Computed values

ZnMg<sub>3</sub>O<sub>4</sub> (space group Pm-3m, cubic)
functional: LAK
computed E<sub>g</sub>: 3.3 eV

Zn<sub>4</sub>Cd<sub>3</sub>MgO<sub>8</sub> (space group Pm, monoclinic)
functional: MACE-MPA-0 (machine-learned potential)
remark: without LO-TO splitting
maximum zone-center phonon frequency (no LO-TO splitting): 529 cm^-1

Bi<sub>2</sub>Zn<sub>3</sub> (space group Pn-3m, cubic)
functional: PBEsol
atomic volume: 27 Å³ per atom

Zr2WMoS8 (space group P3m1)
functional: PBE+D3(BJ)
formation energy per atom: -1.1 eV atom⁻¹

h-boron nitride (space group P6<sub>3</sub>/mmc, hexagonal), pressure: 2 GPa
functional: r2SCAN+rVV10
computed E<sub>g</sub>: 3.9 eV
experimental value: BN (hexagonal, P63/mmc) at ambient pressure: band gap = 5.95 eV

Al<sub>2</sub>SrSi<sub>2</sub> (space group P-3m1, trigonal), pressure: 3 GPa
functional: PBE+D3
near-Fermi-level density of states (DOS, window half-width ≈ 0.2 eV): 0.122 states/eV per atom

lanthanum titanium trioxide (space group R-3c, rhombohedral), pressure: 2 GPa
functional: r²SCAN
a-axis lattice constant: 5.597 Å
c: 13.43 Å
crystallographic density D<sub>x</sub>: 6.423 g/cm3
average nearest-neighbor distance ⟨d<sub>NN</sub>⟩: 2.088 Å
average of the 6 shortest interatomic distances from the Ti site: 1.994 Å

Al<sub>4</sub>Cu<sub>3</sub>Ag<sub>3</sub>La<sub>2</sub> (space group Amm2, orthorhombic)
functional: r²SCAN
a-axis lattice constant: 8.660 Å
cell parameter along the b axis: 5.418 Å
c: 9.485 Å
crystallographic density D<sub>x</sub>: 6.716 g/cm3
average nearest-neighbor distance ⟨d<sub>NN</sub>⟩: 2.704 Å
shortest center-to-vertex distance in the Ag coordination polyhedron: 2.657 Å

CdMg<sub>3</sub>F<sub>8</sub> (space group Cmmm, orthorhombic), +4.5% strain applied along the [100] axis
functional: vdW-DF
m<sub>e</sub>*: 0.58 m_e

Ti<sub>2</sub>S<sub>3</sub>Se, 2D sheet
functional: PBEsol+SOC
E<sub>vac</sub> − E<sub>VBM</sub>: 6.2 eV

hexagonal gallium nitride, +1.5% uniaxial deformation along [11-20], cell otherwise fixed
functional: GW (G0W0@PBE)
computed smallest direct gap: 2.881 eV
experimental value: unstrained GaN (2H, P63mc): band gap = 3.4 eV

antimony selenide (space group C2/m, monoclinic)
functional: r2SCANh
remark: doubtful: the step to a band edge, which was taken from another method's bands, may not hold here
computed E<sub>g</sub>: 0.7 eV
experimental value: Sb2Se3 (Pnma): band gap = 1.15 eV